{"compound": "alpha-SnO", "space_group": "P4/nmm", "system": "vacancy of Sn next to interstitial H, charge -1, atom: Sn with 4 O at 2.12 to 2.34 Å, 3.5 Å from the defect", "method": "HSE06 ΔSCF on r²SCAN geometries", "remark": "such values missed their lab check, which had only other elements", "core-level Sn 3d binding-energy shift (relative to the perfect crystal) [eV]": -0.43}
{"compound": "NbP", "space_group": "I41md", "method": "r²SCAN+rVV10//rev-vdW-DF2", "remark": "not checked against measurements", "harmonic free energy of formation at 200 °C (from solid Nb and black phosphorus) [eV/atom]": -1.084, "harmonic free energy of formation at 300 °C (from solid Nb and black phosphorus) [eV/atom]": -1.076, "harmonic free energy of formation at 400 °C (from solid Nb and black phosphorus) [eV/atom]": -1.067}